[r2SCAN] Ca3Ga2O12Sn3 in I-42d, #122: net spin moment = 0.0 μB per atom
[r2SCAN] sudburyite (PdSb) in P63/mmc: net spin moment = 0.0 μB per atom
[LDA] GaNi4Si7 in P-43m, #215: net spin moment = 0.0 μB per atom
[r²SCAN+D4] AcC9 in P-3m1: net spin moment = 0.0 μB per atom
[r²SCAN+rVV10] Li2Ba2AgAsTe2 in P63mc: net spin moment = 0.0 μB per atom
[r²SCAN+D4] AlSe9Ta4 in P3m1, #156: net spin moment = 0.0 μB per atom
[r2SCAN] BiTa2 in P4/nmm, #129: net spin moment = 0.0 μB per atom
[r2SCAN] Mo3N4Ti in P6_3mc, #186: net spin moment = 0.0 μB per atom
[r2SCAN] copper(II) tantalate in P1, #1 (remark: the magnetic order is undecided): net spin moment = 0.1 μB per atom
[r²SCAN+U] AlO8V4 in R3m, #160: net spin moment = 0.0 μB per atom
[r2SCAN] ZnAlTaO5 in Cc: net spin moment = 0.0 μB per atom
[r2SCAN] GaGe2Ni6Sb in Cmcm, #63: net spin moment = 0.0 μB per atom
[r²SCAN+rVV10] Cd3I5 in P3m1: net spin moment = 0.0 μB per atom
[HSE06] BiO12Tb7 in Pa-3, #205 (remark: 4f moments left out): net spin moment = 0.0 μB per atom
[r2SCAN] Al7Ta16NbO48 in Cm (remark: the magnetic order is undecided): net spin moment = 0.0 μB per atom
[r2SCAN] As2MgO6 in C2/c, #15: net spin moment = 0.0 μB per atom
[r2SCAN] CuLa2Te in R-3m, #166 (remark: the magnetic order is undecided): net spin moment = 0.0 μB per atom
[r²SCAN+rVV10] Bi2In3S7 in Cmc2_1, #36: net spin moment = 0.0 μB per atom
[r²SCAN+rVV10] MgHgIn4Se8 in F-43m: net spin moment = 0.0 μB per atom
[r2SCAN] NaY2Al3Hf2O12 in I41/acd: net spin moment = 0.0 μB per atom
[r²SCAN+rVV10] AlB6C6Li3 in P-31m, #162: net spin moment = 0.0 μB per atom
[r²SCAN+rVV10] Nb2S4SnTl in P-3m1, #164 (remark: the magnetic order is undecided): net spin moment = 0.0 μB per atom
[r²SCAN+rVV10] AlC3La3 in Pmma, #51: net spin moment = 0.0 μB per atom
[r2SCAN] As2NiRhTb in P4/nmm, #129 (remark: 4f moments left out): net spin moment = 0.0 μB per atom